Computed values

DFT (r2SCAN) predicts that delta-Ho₂Si₂O₇ (Pnma) has a number of 5d electrons per holmium atom in filled states of 1.1, a normalized first moment of the occupied Ho 5d projected density of states about the VBM of -2.82 eV, a number of 3p electrons per silicon atom in filled states of 0.9, a normalized first moment of the occupied Si 3p projected density of states about the VBM of -3.89 eV, a number of 2p electrons per oxygen atom in filled states of 5.1 and a normalized first moment of the occupied O 2p projected density of states about the VBM of -2.33 eV.

DFT (r2SCAN) predicts that PbHg2O4 (C2/m) has a number of 2p electrons per oxygen atom in filled states of 5.0 and a normalized first moment of the occupied O 2p projected density of states about the VBM of -2.21 eV.

DFT (r2SCAN) predicts that W2Rh9Zn (P4/mmm) has a number of 5d electrons per tungsten atom in filled states of 4.7, a centroid of the occupied W 5d PDOS (EF = 0) of -3.63 eV, a number of 4d electrons per rhodium atom in filled states of 8.2, a centroid of the occupied Rh 4d PDOS (EF = 0) of -3.07 eV, a number of 3d electrons per zinc atom in filled states of 10 and a centroid of the occupied Zn 3d PDOS (EF = 0) of -7.00 eV.

DFT (r2SCAN) predicts that Sn₄AuBa (Cmcm) has a number of 5p electrons per barium atom in filled states of 6.0, a centroid of the occupied Ba 5p PDOS (EF = 0) of -13.77 eV, a number of 5d electrons per gold atom in filled states of 9.6, a centroid of the occupied Au 5d PDOS (EF = 0) of -5.18 eV, a number of 5s electrons per tin atom in filled states of 1.7 and a centroid of the occupied Sn 5s PDOS (EF = 0) of -6.85 eV.

r2SCAN+rVV10 gives FrRaP (Pnma) a number of 3p electrons per phosphorus atom in filled states of 4.9 and a normalized first moment of the occupied P 3p projected density of states about the VBM of -0.68 eV.

r2SCAN+U predicts that K₂Fe₂O₇B₂ (P321) has a number of 3p electrons per potassium atom in filled states of 6.0, a normalized first moment of the occupied K 3p projected density of states about the VBM of -11.61 eV, a number of 3d electrons per iron atom in filled states of 5.7, a normalized first moment of the occupied Fe 3d projected density of states about the VBM of -4.89 eV, a number of 2p electrons per boron atom in filled states of 1.0 and a normalized first moment of the occupied B 2p projected density of states about the VBM of -4.28 eV.

DFT (r2SCAN) gives Au₄Ag₅Sb (P-1) a number of 5p electrons per antimony atom in filled states of 3.7 and a centroid of the occupied Sb 5p PDOS (EF = 0) of -4.08 eV.

DFT (r2SCAN) gives NiCo₃Mg₂ (R-3m) a number of 3d electrons per cobalt atom in filled states of 7.9, a centroid of the occupied Co 3d PDOS (EF = 0) of -2.62 eV, a number of 3d electrons per nickel atom in filled states of 8.9 and a centroid of the occupied Ni 3d PDOS (EF = 0) of -2.16 eV.

DFT (r2SCAN) gives Rh₂Ca₃Si₂ (Pbcm) a number of 4d electrons per rhodium atom in filled states of 8.7, a centroid of the occupied Rh 4d PDOS (EF = 0) of -2.42 eV, a number of 3p electrons per silicon atom in filled states of 3.5 and a centroid of the occupied Si 3p PDOS (EF = 0) of -2.45 eV.

DFT (r2SCAN) predicts that AlGa₃Ag (P6₃mc) has a number of 3p electrons per aluminum atom in filled states of 1.9 and a centroid of the occupied Al 3p PDOS (EF = 0) of -4.82 eV.

r2SCAN+U predicts that MnSn2F11 (C2) has a number of 3d electrons per manganese atom in filled states of 4.7, a normalized first moment of the occupied Mn 3d projected density of states about the VBM of -3.45 eV, a number of 5s electrons per tin atom in filled states of 0.5, a normalized first moment of the occupied Sn 5s projected density of states about the VBM of -7.07 eV, a number of 5p electrons per tin atom in filled states of 0.7 and a normalized first moment of the occupied Sn 5p projected density of states about the VBM of -4.60 eV.

DFT (r2SCAN) predicts that CrCuBaS₃ (P2₁/m) has a number of 5p electrons per barium atom in filled states of 6.0, a normalized first moment of the occupied Ba 5p projected density of states about the VBM of -13.49 eV, a number of 3d electrons per copper atom in filled states of 9.7, a normalized first moment of the occupied Cu 3d projected density of states about the VBM of -2.33 eV, a number of 3d electrons per chromium atom in filled states of 4.7 and a normalized first moment of the occupied Cr 3d projected density of states about the VBM of -2.95 eV.

DFT (r2SCAN) predicts that Y₆C₃Te (P2₁/m) has a number of 4d electrons per yttrium atom in filled states of 1.9, a number of 2p electrons per carbon atom in filled states of 3.4, a centroid of the occupied C 2p PDOS (EF = 0) of -2.06 eV, a number of 5s electrons per tellurium atom in filled states of 1.7, a centroid of the occupied Te 5s PDOS (EF = 0) of -12.37 eV and a number of 5p electrons per tellurium atom in filled states of 4.5.

DFT (r2SCAN) predicts that GaFe₂CrC (P4/mmm) has a number of 4p electrons per gallium atom in filled states of 2.5, a centroid of the occupied Ga 4p PDOS (EF = 0) of -3.64 eV, a number of 2p electrons per carbon atom in filled states of 3.4 and a centroid of the occupied C 2p PDOS (EF = 0) of -5.38 eV.

r2SCAN+rVV10 predicts that C₆H₁₈N₄O₇S₂ (P-1) has a number of 2p electrons per carbon atom in filled states of 3.1, a normalized first moment of the occupied C 2p projected density of states about the VBM of -5.52 eV, a number of 1s electrons per hydrogen atom in filled states of 0.6, a normalized first moment of the occupied H 1s projected density of states about the VBM of -5.62 eV, a number of 2p electrons per oxygen atom in filled states of 4.6 and a normalized first moment of the occupied O 2p projected density of states about the VBM of -3.98 eV.

DFT (r2SCAN) predicts that Ag₄AsSe₅ (I4) has a number of 4d electrons per silver atom in filled states of 9.7, a centroid of the occupied Ag 4d PDOS (EF = 0) of -4.05 eV, a number of 4s electrons per arsenic atom in filled states of 1.8, a centroid of the occupied As 4s PDOS (EF = 0) of -10.76 eV, a number of 4p electrons per arsenic atom in filled states of 2.8 and a number of 4p electrons per selenium atom in filled states of 4.6.

DFT (r2SCAN) predicts that Cs2RbRuF6 (Fm-3m) has a number of 2p electrons per fluorine atom in filled states of 5.7 and a normalized first moment of the occupied F 2p projected density of states about the VBM of -5.16 eV.

r2SCAN+U predicts that Sr4LaMn5O13 (P2/m) has a number of 2p electrons per oxygen atom in filled states of 5.1 and a normalized first moment of the occupied O 2p projected density of states about the VBM of -3.09 eV.

r2SCAN+rVV10 gives UTl₄S₄ (C2/m) a number of 6s electrons per thallium atom in filled states of 1.8, a normalized first moment of the occupied Tl 6s projected density of states about the VBM of -5.13 eV, a number of 6p electrons per thallium atom in filled states of 1.0, a number of 6d electrons per uranium atom in filled states of 2.3, a number of 5f electrons per uranium atom in filled states of 2.9 and a normalized first moment of the occupied U 5f projected density of states about the VBM of -0.95 eV.

r2SCAN+rVV10 gives YBaTe₂ (R3m) a number of 5p electrons per barium atom in filled states of 6.0, a centroid of the occupied Ba 5p PDOS (EF = 0) of -14.76 eV, a number of 4d electrons per yttrium atom in filled states of 2.1, a number of 5s electrons per tellurium atom in filled states of 1.7, a centroid of the occupied Te 5s PDOS (EF = 0) of -12.13 eV and a number of 5p electrons per tellurium atom in filled states of 4.9.

r2SCAN+U predicts that ZnCr₃O₁₃P₃ (P2₁/m) has a number of 3d electrons per zinc atom in filled states of 10, a normalized first moment of the occupied Zn 3d projected density of states about the VBM of -6.67 eV, a number of 3d electrons per chromium atom in filled states of 4.0, a normalized first moment of the occupied Cr 3d projected density of states about the VBM of -2.91 eV, a number of 3p electrons per phosphorus atom in filled states of 1.0 and a normalized first moment of the occupied P 3p projected density of states about the VBM of -6.83 eV.

r2SCAN+rVV10 predicts that rubidium astatide (Fm-3m) has a number of 4p electrons per rubidium atom in filled states of 6.0, a normalized first moment of the occupied Rb 4p projected density of states about the VBM of -9.81 eV, a number of 6p electrons per astatine atom in filled states of 5.7 and a normalized first moment of the occupied At 6p projected density of states about the VBM of -0.50 eV.

DFT (r2SCAN) gives NbMnAl (Imma) a number of 4d electrons per niobium atom in filled states of 4.4, a centroid of the occupied Nb 4d PDOS (EF = 0) of -1.80 eV, a number of 3d electrons per manganese atom in filled states of 5.6, a centroid of the occupied Mn 3d PDOS (EF = 0) of -2.98 eV, a number of 3p electrons per aluminum atom in filled states of 2.5 and a centroid of the occupied Al 3p PDOS (EF = 0) of -3.27 eV.

DFT (r2SCAN) predicts that Pt₂Zn₂O₇ (Fd-3m) has a number of 3d electrons per zinc atom in filled states of 9.9, a centroid of the occupied Zn 3d PDOS (EF = 0) of -4.99 eV, a number of 5d electrons per platinum atom in filled states of 7.3, a centroid of the occupied Pt 5d PDOS (EF = 0) of -4.38 eV, a number of 2p electrons per oxygen atom in filled states of 4.9 and a centroid of the occupied O 2p PDOS (EF = 0) of -3.44 eV.